| Crystal | Symmetry | Theory | Bulk modulus K [GPa] |
|---|---|---|---|
| monoclinic InSbF4 | P2_1/c | r²SCAN+rVV10 | 18 |
| tetragonal WMn2Ni9 intermetallic | P4/mmm | r2SCAN | 208 |